Computed values

[r2SCAN molecular dynamics] H-terminated Si0.5Ge0.5(100)-(2×1) (one H per dimer atom), recoil ejection of H from the surface, kick 50° from the outward normal at a random open azimuth to the outermost H, which has 1 H-Ge bond to the surface, 1.22 nm² cell at 0 K, single trajectory after a 4.046 eV recoil: local magnetic moment in the atomic spheres of the H at 3.5 fs = 0.00 μ_B, local magnetic moment in the atomic spheres of the H at 10.19 fs = 0.34 μ_B, local magnetic moment in the atomic spheres of the H at 22.13 fs = 0.37 μ_B, local magnetic moment in the atomic spheres of the H at 38.02 fs = 0.38 μ_B, local magnetic moment in the atomic spheres of the H at 56.94 fs = 0.38 μ_B
[r2SCAN molecular dynamics] bare buckled-dimer Si(100)-p(2×2) + H (3.4 nm⁻²), recoil ejection of H from the surface, T = 0 K, cell area A = 1.18 nm², E_recoil = 3.7 eV, outward and ⊥ surface, outermost H bound to 1 surface Si, single trajectory: local magnetic moment in the atomic spheres of the H at 2.14 fs = 0.00 μ_B, local magnetic moment in the atomic spheres of the H at 4.94 fs = 0.00 μ_B, local magnetic moment in the atomic spheres of the H at 9.13 fs = 0.32 μ_B, local magnetic moment in the atomic spheres of the H at 15.1 fs = 0.36 μ_B